[r²SCAN+rVV10] W3MoS5Te3 [P3m1], Se-on-Te substitution (Se_Te) (site 1 of 3), 1 in 9: ΔE_sub = -0.95 eV
[rMS-RPBEl] Ti5Mo3Al4N4 [P3m1], Cd-on-Al substitution (Cd_Al) (site 1 of 4), 8.33% Cd: density of states N(E) averaged over approximately EF ± 0.4 eV = 0.555 states/eV per atom
[PET-OMat-S+D3(BJ) (machine-learned potential)] Cs4Na2Li2TeSe3 [Fmm2]: transverse sound velocity vt of the polycrystalline aggregate = 1.546 km/s, Debye temperature (elastic) = 161.3 K
[CHGNet 0.3.0 (machine-learned potential)] (110)-oriented CdSbO2Cl surface [P2_1/m], 6.6 Å film: γ_surf = 0.19 J/m^2
[r²SCAN+SOC] (0001)-oriented SnBr2 surface [P6_3/m], 8.8 Å film (remark: doubtful: it includes the strain energy of another functional's geometry): γ_surf = 0.10 J/m^2
[BEEF-vdW] (010)-oriented Zr6FeCo5 surface [Cmmm], 20.0 Å film: WF = 4.08 eV
[HSE06] FeGa3 [P4_2/mnm], Ta-on-Ga substitution (Ta_Ga) (2-fold site), 1 in 24: calculated largest spacing between adjacent energy levels near the Fermi level = 0.349 eV, calculated HOMO-LUMO gap = 0.349 eV
[r2SCAN] Zn3V2O8 [Cmce], Co-on-Zn substitution (Co_Zn) (site 1 of 2), 1 in 6: cell spin magnetic moment = 3 μB, largest local magnetic moment (spin contribution) = 2.598 μB
[N12-SX] (100)-oriented CaAlSiN3 surface [P2_1], 14.7 Å film: ionization energy = 4.14 eV
[HSE06] (11-20)-oriented SrTiF6 surface [R-3m], 10.7 Å film: calculated smallest valence-to-conduction band gap at the same k-point = 6.518 eV
[HSE06] HfIr6Si4 [P-6m2], neutral Si vacancy (V_Si) (6-fold site), 33-atom cell, from the pure elements (remark: doubtful: it includes the strain energy of another functional's geometry): energy of formation = 3.50 eV
[HSE06+D3] Sn2S3Se [P-1]: calculated energy gap = 1.78 eV
[r2SCAN] YIn3N4 [Pm-3m], neutral In-on-Y antisite defect (In_Y), 32-atom cell: density of states N(E) averaged over approximately EF ± 0.4 eV = 0.156 states/eV per atom
[HSE06] (110)-oriented Sr2CaBN3 surface [P4/mmm], 10.4 Å film: γ_surf = 0.50 J/m^2
[r2SCAN] HgSe [P4_2/mnm], Cu-on-Hg substitution (Cu_Hg), 1 in 16: unit cell dimension a = 7.461 Å, c = 4.363 Å, average distance from the dopant site to its 4 nearest neighbors = 2.417 Å, change in cell volume per atom = -2.583 %
[HISS] MgCr3Fe2O8 [R3m], neutral Fe vacancy (V_Fe) (6-fold site), 28-atom cell: cell spin magnetic moment = 12 μB, largest local magnetic moment (spin contribution) = 4.203 μB
[rVV10] WMo3S6Te2 [P-6m2], neutral native Mo interstitial (Mo_i), 36-atom cell (remark: doubtful: the moment doesn't fit the electron count, so bands are partly filled on this k-mesh): cell spin magnetic moment = 0.508 μB, largest local magnetic moment (spin contribution) = 0.136 μB
[PBEsol] KMnCl3 [I4/mcm], S-on-Cl substitution (S_Cl) (2-fold site), 1 in 24: cell spin magnetic moment = 1 μB, largest local magnetic moment (spin contribution) = 4.298 μB
[PET-MAD-S 1.6 (machine-learned potential)] (110)-oriented Ba4PoI4 surface [C2/m], 9.2 Å film: γ_surf = 0.37 J/m^2
[PBEsol] Tl2MnCl2Br4 [I4/mmm], neutral Cl-on-Mn antisite, 36-atom cell (remark: doubtful: the moment doesn't fit the electron count, so bands are partly filled on this k-mesh): cell spin magnetic moment = 9 μB, largest local magnetic moment (spin contribution) = 2.845 μB
[PBEsol] HfMoN2 [P-6m2] (remark: without LO-TO splitting): maximum zone-center phonon frequency (no LO-TO splitting) = 551 cm⁻¹
[HSE06] Ba2PdSe [R-3m], (11-20) surface, 6.8 Å film: calculated smallest valence-to-conduction band gap at the same k-point = 0.630 eV
[CHGNet 0.3.0 (machine-learned potential)] Ca3Al2Si2 [Immm], (010) surface, 8.9 Å film: γ_surf = 0.56 J/m^2
[r²SCAN+D3(BJ)] TiTaW4 [Cmmm], Hf-on-Ti substitution (Hf_Ti), 1 in 6: density of states N(E) averaged over approximately EF ± 0.4 eV = 0.665 states/eV per atom